DFT results

## PbSSnTe in Cm, No. 8
PBEsol results
configurational energy (R3m ordering taken as zero): 0.686 meV atom⁻¹

## Al2NP in P-4m2, No. 115, Pm order with 67% unlike pairs
PBEsol results
configurational energy (R3m ordering taken as zero): -63.76 meV atom⁻¹

## In3N7Sc4 in R-3m, No. 166, R-3m order with 14% unlike pairs
r2SCAN results
remark: doubtful: it includes the strain energy of another functional's geometry
configurational energy (R3m ordering taken as zero): -7.014 meV atom⁻¹

## Ga2PSb in P-4m2, No. 115
PBEsol results
configurational energy (R3m ordering taken as zero): -11.91 meV atom⁻¹

## Cs4S3SnTe in Imm2, No. 44, Cm order with 33% unlike pairs
r2SCAN results
remark: doubtful: it includes the strain energy of another functional's geometry
configurational energy (R3m ordering taken as zero): -4.217 meV atom⁻¹

## CuAu-ordered AlAs2Ga in P-4m2, No. 115
PBE results
remark: doubtful: it includes the strain energy of another functional's geometry
configurational energy (R3m ordering taken as zero): 0.844 meV atom⁻¹

## GaInN2 in F-43m, No. 216
vdW-DF-C09 results
remark: doubtful: it includes the strain energy of another functional's geometry
configurational energy (R3m ordering taken as zero): 0.339 meV atom⁻¹

## In2PAs in F-43m
PBEsol results
configurational energy (R3m ordering taken as zero): 0.001 meV atom⁻¹

## CHfNNb in P2/m, No. 10
RPBE results
remark: doubtful: it includes the strain energy of another functional's geometry
configurational energy (R3m ordering taken as zero): 7.936 meV atom⁻¹

## AlInP2 in P-4m2, No. 115
SevenNet-l3i5 (machine-learned potential) results
configurational energy (R3m ordering taken as zero): -22.20 meV atom⁻¹

## LiGaSe2 (lithium gallium selenide) in R3m, No. 160, Pm order with 50% unlike pairs
PBEsol results
configurational energy (R3m ordering taken as zero): -0.005 meV atom⁻¹

## CaMgOS in Cm, No. 8
PBEsol results
remark: doubtful: the cells may differ in a second way, such as a distortion that only some of them made, so their differences needn't come from the stated change
configurational energy (R3m ordering taken as zero): -11.61 meV atom⁻¹

## SSeZn2 in F-43m, No. 216
PBEsol results
remark: doubtful: it includes the strain energy of another functional's geometry
configurational energy (R3m ordering taken as zero): 0.064 meV atom⁻¹

## SbAs in P21/m
PBEsol results
configurational energy (R3m ordering taken as zero): 76.12 meV atom⁻¹

## GaAlN2 in Ima2
PBEsol results
configurational energy (R3m ordering taken as zero): -1.412 meV atom⁻¹

## CdHgS2 in F-43m, No. 216
PBEsol results
configurational energy (R3m ordering taken as zero): 0.013 meV atom⁻¹

## B2NP in P-4m2, Pm order with 67% unlike pairs
r2SCAN results
remark: doubtful: it includes the strain energy of another functional's geometry
configurational energy (R3m ordering taken as zero): -25.11 meV atom⁻¹

## O2SSeSr2 in Pm, No. 6
vdW-DF-C09 results
remark: doubtful: it includes the strain energy of another functional's geometry
configurational energy (R3m ordering taken as zero): -29.76 meV atom⁻¹

## Cd2SeTe in F-43m, No. 216
LDA results
remark: doubtful: it includes the strain energy of another functional's geometry
configurational energy (R3m ordering taken as zero): 0.306 meV atom⁻¹